Calculated properties

a complex of added H and an As dangling bond (back bonds to two Ga and one In) in the vicinity of the Al₂O₃–In₀.₅Ga₀.₅As(110) interface (0.6 Å inside In₀.₅Ga₀.₅As from interface 1, the top In₀.₅Ga₀.₅As (110) surface capped by Al₂O₃) was studied in r2SCAN (remark: one site in one model; one charge is only metastable; a lower structure may be missing; the carrier is trapped on other atoms nearby; the same calculation in HSE06 missed its lab check), where its +1/0 trap level above the In₀.₅Ga₀.₅As valence band edge equals -0.24 eV.